compound  symmetry  system  functional  remark  ionisation energy [eV]
(11-20) KRuTeO<sub>6</sub> surface  P312, #149  t<sub>film</sub> = 10.4 Å  HSE06  not the ground state  7.18
CaZnO2  P3121  (10-10) surface, 15.7 Å film  PBEsol  -  4.68
(11-20) LiSrP surface  P-6m2, #187  t<sub>film</sub> = 6.4 Å  LDA  -  3.46
Ga₄TeSeS₂  -  2D form  vdW-DF-cx  doubtful  5.66